Ba2PdO2F2 [No. 139], potassium dopant on a barium site (KBa), 1 of 10 replaced / r²SCAN / substitution energy: 3.82 eV
In3NPSb [No. 8], neutral indium vacancy (VIn) (site 6 of 6), supercell size: 36 atoms / r²SCAN / density of states within about 0.4 eV of the Fermi level: 0.225 states/eV per atom
HgZnTe2 [Pmn21], (100) surface, 8.9 Å film / r2SCAN+rVV10 / ionization potential: 5.29 eV
ScTe2 [C2/m], Ti substituting for Sc, 1 in 10 / r2SCAN+SOC (remark: doubtful: it includes the strain energy of another functional's geometry) / substitution energy: 1.33 eV
Sr3Mg9Zn2 [Immm], neutral Sr vacancy (17-fold site), 42-atom cell, from the pure elements / HSE (remark: doubtful: it includes the strain energy of another functional's geometry) / formation energy: 1.50 eV
InSnSb [No. 160] / GGA-PBEsol / bulk modulus: 40 GPa
TiHf4NbC6 [No. 156], oxygen dopant on a carbon site (OC) (site 1 of 6), 1 of 24 replaced / r²SCAN / density of states within about 0.4 eV of the Fermi level: 0.186 states/eV per atom
PtPd2Te3Se3, sheet / HSE12 (remark: doubtful) / electron affinity: 3.88 eV
ordered Mg0.5Zn1.5RhSi [No. 156], arsenic dopant on a silicon site (AsSi) (site 1 of 2), 1 of 8 replaced / BEEF-vdW / substitution energy: 0.53 eV
Rb2NaNiF6 [Fm-3m], Pt substituting for Ni, 1 in 4 / vdW-DF / density of states within about 0.4 eV of the Fermi level: 0.352 states/eV per atom / spin polarisation near the Fermi level: 15.46 % / net spin moment of the cell: 4.345 μB / largest spin moment on one atom: 1.173 μB
Ca4Ir [No. 221], neutral calcium vacancy (VCa) (12-fold site), supercell size: 40 atoms, chemical potential limit: Ca-rich / r2SCAN+SOC (remark: doubtful) / formation energy: 0.40 eV
CoSn2 [No. 140] / r²SCAN / formation energy: 0.11 eV/atom
Sc4PdAg3 [No. 123], (110)-oriented surface, 4.7-Å-thick slab / r²SCAN / work function: 3.53 eV
HfPt2Si2 [I4/mmm], neutral Hf vacancy, 25-atom cell / MS1 / density of states within about 0.4 eV of the Fermi level: 0.520 states/eV per atom
SrRh6Sn3As [No. 187], neutral rhodium vacancy (VRh) (11-fold site), pure-element reservoirs, 33-atom supercell / GGA-PBEsol / formation energy: 1.41 eV
YZn3 [Pnma], (001) surface, 9.9 Å film / GGA-PBEsol / work function: 3.31 eV